Compound & Symmetry & Theory & Result \\
\hline
Ti3SnCN & P-3m1 & DFT (r2SCAN) & average Bader volume of Ti 9.2 Å^3; average Bader volume of Sn 25.1 Å^3; average Bader volume of C 13.1 Å^3; average Bader volume of N 12.0 Å^3 \\
triclinic C$_{6}$H$_{12}$CuN$_{6}$O$_{10}$ & P$\bar{1}$, #2 & r²SCAN+rVV10 shifted to the HSE06 gap & refractive index at 589 nm in a direction 45° from the b axis 1.52; n (λ = 589 nm, E at 32° to a) 1.61; principal refractive index at 589 nm (axis inclined 43° to c) 1.78 \\
tetragonal AlIr$_{2}$Zr & P4/mmm, #123 & DFT (r2SCAN) & Al quadrupolar coupling constant C$_{Q}$ (absolute value) 1.57 MHz; max. NQR freq. (Al) 0.470 MHz \\
rhombohedral Ag$_{3}$BiSe$_{3}$ & R3c, #161 & r²SCAN+rVV10 shifted to the HSE06 gap & ordinary refractive index at 589 nm 4.16; refractive index for 589 nm light polarised parallel to the c-axis 4.33 \\
Ba3RhZn & Pmmn & r²SCAN+rVV10 & absorption cross section per particle volume (C$_{abs}$/V) for a small sphere immersed in water, 400 to 700 nm 25 μm²/μm³; absorption cross section per particle volume (C$_{abs}$/V) for a small sphere immersed in water, 700 to 1350 nm 7.2 μm²/μm³ \\
trigonal CaF$_{6}$MgNi & P$\bar{3}$1c, #163 & r²SCAN+U shifted to the HSE06 gap & lowest photon energy with direct absorption coefficient α$_{dir}$ ≥ 1 μm⁻¹ 6.74 eV; computed absorption edge offset above E$_{g}$ 0.09 eV; lowest photon energy with direct absorption coefficient α$_{dir}$ ≥ 10 μm⁻¹ 8.35 eV; direct absorption coefficient at 589 nm 0.00 per μm; ideal solar cell efficiency for a 0.5 μm thick absorber with direct absorption only 0.0 % \\
triclinic Ba$_{3}$O$_{8}$Ti$_{3}$ & P$\bar{1}$, #2 & r²SCAN+U & largest sphere-integrated spin magnetic moment 0.64 μB \\
tetragonal CInLaY$_{2}$ & P4/mmm, #123 & DFT (r2SCAN) & absorption cross section per particle volume (C$_{abs}$/V) for a small sphere immersed in water, 400 to 700 nm 16 μm²/μm³; absorption cross section per particle volume (C$_{abs}$/V) for a small sphere immersed in water, 700 to 1350 nm 4.3 μm²/μm³ \\
Nb2MoFe & P4/mmm & DFT (r2SCAN) & absorptive part of the interband relative permittivity at 0.5 eV 59; absorptive part of the interband relative permittivity at 0.75 eV 45; absorptive part of the interband relative permittivity at 1 eV 40; absorptive part of the interband relative permittivity at 1.25 eV 35; absorptive part of the interband relative permittivity at 1.5 eV 28; absorptive part of the interband relative permittivity at 2 eV 30 \\
monoclinic BaCuF$_{5}$ & C2/m, #12 & DFT (r2SCAN) & electron effective mass for density of states calculations 8.8 m0; effective density of states for electrons at T = 300 K 6.5e+20 cm^-3; separation between the lowest conduction band and the next one of the same spin 0.91 eV; hole effective mass 14 m0; density of states effective mass of holes 17 m0; 300 K effective density of valence-band states N$_{V}$ 1.7e+21 cm^-3 \\
triclinic C$_{14}$H$_{20}$N$_{2}$O$_{3}$S & P$\bar{1}$, #2 & r²SCAN+rVV10 shifted to the HSE06 gap & lowest photon energy with direct absorption coefficient α$_{dir}$ ≥ 1 μm⁻¹ 4.10 eV; computed absorption edge offset above E$_{g}$ 0.02 eV; lowest photon energy with direct absorption coefficient α$_{dir}$ ≥ 10 μm⁻¹ 5.03 eV; direct absorption coefficient at 589 nm 0.00 per μm; ideal solar cell efficiency for a 0.5 μm thick absorber with direct absorption only 0.0 % \\
tetragonal Cu$_{2}$InLa$_{2}$ & P4/mbm, #127 & DFT (r2SCAN) & number of electrons in occupied 5d states per La atom 2.3; barycentre of the filled part of the La 5d band referenced to the Fermi energy -2.03 eV; number of electrons in occupied 4f states per La atom 0.2; barycentre of the filled part of the La 4f band referenced to the Fermi energy -1.46 eV; number of electrons in occupied 3d states per Cu atom 9.7; barycentre of the filled part of the Cu 3d band referenced to the Fermi energy -3.27 eV \\
NiSbO2Cl & P21/m & r²SCAN+U+rVV10 & number of electrons in occupied 3d states per Ni atom 8.2; Ni 3d-band center vs. VBM (occupied states) -3.66 eV; number of electrons in occupied 5s states per Sb atom 1.6; Sb 5s-band center vs. VBM (occupied states) -6.54 eV; number of electrons in occupied 5p states per Sb atom 1.5; Sb 5p-band center vs. VBM (occupied states) -4.11 eV \\
cubic AlFe$_{2}$Si & Pm$\bar{3}$m, #221 & DFT (r2SCAN) & wavelength of the dip in R(λ) 440 nm; reflectance at the dip 40 % \\
orthorhombic InMgPd$_{2}$ & Cmcm, #63 & DFT (r2SCAN) & absorptive part of the interband relative permittivity at 3 eV 6.3; absorptive part of the interband relative permittivity at 5 eV 5.5 \\
monoclinic IrSnTe & P2$_{1}$, #4 & DFT (r2SCAN) & number of electrons in occupied 5s states per Sn atom 1.5; Sn 5s-band center vs. VBM (occupied states) -7.09 eV; number of electrons in occupied 5p states per Sn atom 2.5; Sn 5p-band center vs. VBM (occupied states) -3.01 eV; number of electrons in occupied 5d states per Ir atom 8.1; Ir 5d-band center vs. VBM (occupied states) -2.78 eV \\
rhombohedral Cl$_{6}$GeK$_{2}$Pb & R3, #146 & r²SCAN+rVV10 shifted to the HSE06 gap & lowest photon energy with direct absorption coefficient α$_{dir}$ ≥ 1 μm⁻¹ 3.71 eV; computed absorption edge offset above E$_{g}$ 0.01 eV; lowest photon energy with direct absorption coefficient α$_{dir}$ ≥ 10 μm⁻¹ 4.05 eV; direct absorption coefficient at 589 nm 0.00 per μm; ideal solar cell efficiency for a 0.5 μm thick absorber with direct absorption only 0.5 % \\
triclinic Br$_{8}$K$_{2}$NpPu & P$\bar{1}$, #2 & r²SCAN+rVV10 & effective mass of holes at an angle of 5° to [110] 26 m0; hole effective mass at 6 degrees from the crystallographic c direction 47 m0 \\
Hf3Ni3As4 & I-43d & r²SCAN shifted to the HSE06 gap & refractive index extrapolated to infinite wavelength 4.64; clamped-ion dielectric permittivity ε(∞) 21.5; RI at 589 nm 5.18; lowest photon energy with direct absorption coefficient α$_{dir}$ ≥ 1 μm⁻¹ 1.41 eV; computed absorption edge offset above E$_{g}$ 0.17 eV; lowest photon energy with direct absorption coefficient α$_{dir}$ ≥ 10 μm⁻¹ 1.65 eV \\
triclinic FeH$_{2}$LiO$_{10}$P$_{2}$V & P1, #1 & r²SCAN+U & NN H–O separation 0.97 Å; NN P–O separation 1.52 Å; NN V–O separation 1.87 Å; NN Li–O separation 1.91 Å; NN Fe–O separation 1.93 Å \\
trigonal EuZn2Sb2 & P-3m1 & r²SCAN+rVV10 & unscreened Drude plasma energy 1.55 eV; minimum unscreened ħω_p over polarizations 0.88 eV; energy of the lowest plasmon mode 13.30 eV; opaque-surface solar absorptance α$_{sol}$ 60 %; visible light transmittance of a 10 nm film 28 %; width of the hyperbolic frequency range 0.00 eV \\
orthorhombic AsInO$_{3}$ & Pnma, #62 & r²SCAN shifted to the HSE06 gap & index of refraction for a-polarized light (589 nm) 2.16; index of refraction for b-polarized light (589 nm) 2.22; refractive index for 589 nm light polarised parallel to the c-axis 2.18 \\
orthorhombic HNaO & Pbcm, #57 & DFT (r2SCAN) & energy separation between the two highest valence bands 0.00 eV \\
rhombohedral CaO$_{12}$Pd$_{3}$V$_{4}$ & R$\bar{3}$, #148 & r²SCAN+U & bulk/shear modulus ratio 2.17; longitudinal sound velocity 7.69 km/s; transverse acoustic velocity 4.11 km/s; average sound speed v$_{avg}$ 4.59 km/s; Debye temperature θ$_{D}$ 630 K; glass limit of κ$_{lat}$ 1.9 W m-1 K-1 \\